## CaPt2AlSi (space group P4/nmm)
r²SCAN results
calculated density: 9.00 g/cm³
decomposition energy (negative if stable): 1 meV/atom
crystal binding energy relative to isolated atoms: 5.43 eV/atom
electronic density of states at the Fermi level N(E_F): 0.53 per eV per atom

## LaRuSi3 (space group I4mm)
PBEsol results
bulk elastic modulus: 126 GPa